Calculated properties

compound	symmetry	theory	magnetic anisotropy energy density K calculated self-consistently with r²SCAN [MJ/m³]	magnetocrystalline anisotropy energy per magnetic site in r2SCAN with self-consistent spin-orbit coupling [meV]
LaMnTl	P4/nmm	r2SCAN with spin-orbit coupling, self-consistent	0.46	0.234
Ta2MnFe	P4/mmm	r2SCAN with spin-orbit coupling, self-consistent	4.53	1.606
BaMgMnBi2	I-4m2	r2SCAN with spin-orbit coupling, self-consistent	0.38	0.371
ordered MnSb0.25As0.75	P-6m2	r2SCAN with spin-orbit coupling, self-consistent	-0.67	-0.154